Computed values

Formula, Space group, Theory, Shear modulus (VRH average) [GPa], Hill-averaged Young's modulus [GPa], Elastic stiffness coefficient c11 [GPa], Elastic stiffness coefficient c12 [GPa], Elastic stiffness coefficient c13 [GPa]
ordered Cd0.5Zn0.5Se, P3m1, GGA-PBEsol, 19.19, 51.72, 80.63, 44.06, 39.11